Computed values

With r²SCAN shifted to the HSE06 gap, we obtain for Hg7P6Br4 (P21/c) a RI at 589 nm (7° from the c axis) of 3.07, an index of refraction at 589 nm approximately perpendicular to the bc-plane of 3.09 and an index of refraction along b at a wavelength of 589 nm of 3.10. With r²SCAN+rVV10 shifted to the HSE06 gap, we obtain for monoclinic Sn2SeBrCl (P2/c, #13) an index of refraction along b at a wavelength of 589 nm of 2.83, a RI at 589 nm (3° from the c axis) of 3.18 and an index of refraction at 589 nm approximately perpendicular to the bc-plane of 3.35. Calculations on monoclinic GaTaOBr4 (C2, #5) with r²SCAN+rVV10 shifted to the HSE06 gap yield an index of refraction along b at a wavelength of 589 nm of 2.45, a RI (589 nm, ⊥ bc plane) of 2.47 and a refractive index n in the crystallographic c direction at λ = 589 nm of 2.94. With r²SCAN+rVV10 shifted to the HSE06 gap, we obtain for orthorhombic ordered In0.2Al0.8Sb (Imm2, #44) an index of refraction for a-polarized light (589 nm) of 3.87, an index of refraction along b at a wavelength of 589 nm of 3.90 and a refractive index n in the crystallographic c direction at λ = 589 nm of 3.89.